Calculated properties

When an O atom (bonded to 1 In, 1 Ga and 1 Zn; 2.57 Å from the defect) at interstitial H (charge -1; as a hydroxyl; nearest metals Ga at 2.4 Å, In at 2.6 Å, In at 2.6 Å, Zn at 3.0 Å and Ga at 3.2 Å) in melt-quenched amorphous InGaZnO₄ (quench rate 270 K/ps) is calculated with r2SCAN (remark: not checked against measurements; a learned potential made the glass; it may ionize in a larger cell; metals trap two of the electrons, and in HSE06 such forms are almost never as stable as charge +1; includes a lasting rearrangement of the glass; without the cell's charged background, about 0.2 eV higher per unit of positive charge; with the core hole its sign may differ), the initial-state oxygen 1s core-electron binding energy minus its mean value in the film without defects is -0.46 eV and the initial-state O 1s core-level binding energy shift relative to the same atom in the defect-free structure is -0.12 eV.